| Compound | System | Theory | Remark | Result |
|---|---|---|---|---|
| pair of neutral N and Au atoms in vacuum | ΔE = E<sub>pair</sub> − ΣE_atom, lowest electronic state identified | scalar-relativistic PBE0 | not checked against measurements | interaction energy (0.5 Å apart) 856.8 eV; interaction energy (0.6 Å apart) 471.5 eV; interaction energy (0.7 Å apart) 264.2 eV; interaction energy (0.8 Å apart) 151.8 eV; interaction energy (0.9 Å apart) 89.05 eV; interaction energy (1 Å apart) 52.55 eV |
| La-doped tetragonal (P42/nmc) HfO<sub>2</sub> with La on 12.5% of cation sites and compensating vacancies on 3.12% of O sites | relaxed lattice parameters and positions (zero stress), one Hf<sub>28</sub>La<sub>4</sub>O<sub>62</sub> SQS, no configurational averaging | HSE06 | not checked against measurements; the tetragonal cell is distorted, and is tetragonal only on average; nearer to cubic than to tetragonal | shortest edge of the pseudocubic cell 5.146 Å; middle edge of the pseudocubic cell 5.151 Å; longest edge of the pseudocubic cell 5.200 Å |